{"formula": "a-InGaZnO4 cooled at a rate of 3 × 10¹² K/s", "case": "In atom (bonded to 5 O; 2.61 Å from the defect) at interstitial H (charge +1; as a hydroxyl; nearest metals Zn at 2.5 Å, In at 2.6 Å, Ga at 2.9 Å, Zn at 2.9 Å and Zn at 3.1 Å)", "xc": "r²SCAN", "remark": "such values missed their lab check, which had only other elements; a learned potential made the glass; includes a lasting rearrangement of the glass", "quadrupole coupling C_Q of ¹¹⁵In [MHz]": -242, "field-gradient asymmetry η": 0.48}